With RPBE, we obtain for the (210) surface of InCu (Pnma) a work function φ of 3.88 eV.

Calculations on MnMg3O4 (C2/m) with r2SCAN+U yield a crystal density of 4.09 g/cm^3 and an E_hull (compound itself excluded from the hull) of 19 meV atom⁻¹.

With r²SCAN, we obtain for AlGaCu2O4 (P-3m1) a B0 of 181 GPa.

Measurements on W (Im-3m) find a mean surface energy of 2.9 J/m². Calculations on the (110) surface of β-W with r²SCAN yield a surface energy γ of 3.79 J/m2.

With r²SCAN, we obtain for the (011) surface of La2Pd4Ga3 (Cmce) a surface energy γ of 1.14 J/m2.

With r²SCAN, we obtain for Zr4SiC3 (P63/mmc) a particle elongation (Gibbs–Wulff construction) of 1.25, a Wulff shape flatness of 1, an area fraction of the dominant facet family in the Wulff shape of 57 %, a Wulff-averaged surface energy of 2.11 J/m2, an energy of formation for a particle 5 nanometres in size of -0.688 eV atom⁻¹ and a Wadell sphericity of the Wulff polyhedron of 0.91.

Calculations on Sc8Sb4Se3 (C2/m) with r²SCAN yield a formation energy from the elements of -1.24 eV atom⁻¹.

Calculations on V_O (q = 0) in TiO2-II (Pbcn) with r²SCAN yield a vacancy-induced Δμ_tot of 1.94 μB.

With rev-vdW-DF2, we obtain for BiSbTeSe2 (R3m) a calculated minimum vertical gap of the isolated monolayer minus its band gap of 0.36 eV, an IP of the freestanding monolayer of 5.63 eV, a ΔE_vac across an isolated layer of 0.58 eV, a calculated Eg(monolayer) − Eg(bulk) of 0.47 eV and a net magnetic moment per unit area of a freestanding monolayer of 0 μB per nm².

Calculations on interstitial O in HoSeBr (Pmmn) with the study of a defect (r2SCAN+rVV10, against HSE06's band edges) yield a ΔEf of the defect at midgap under optimal growth conditions for its formation of 2.11 eV.

With r²SCAN, we obtain for the (11-23) surface of Ni3RhGa4 (R3) (no spin) a surface energy γ of 1.56 J/m2.

With r2SCAN+rVV10, we obtain for CuC2H4SI (P-1) a net magnetization of 0.00 μ_B/atom.

With r²SCAN, we obtain for ZrNbO4F (P2221) a B0 of 153 GPa.

Calculations on Mg_i in Ga7ScN8 (Cm) with a hydrogen-like model (on r2SCAN's band mass) (remark: a hydrogen-like estimate) yield a donor transition level below the conduction band minimum of 0.03 eV and a deepest defect level measured from the nearest band edge of 0.11 eV.

With r²SCAN, we obtain for the (221) surface of Au2Mg4Ca (P42/mnm) a surface energy γ of 0.83 J/m2.

With r2SCAN+rVV10, we obtain for Ga3ZnON3 (P1) a net magnetization of 0.00 μ_B/atom.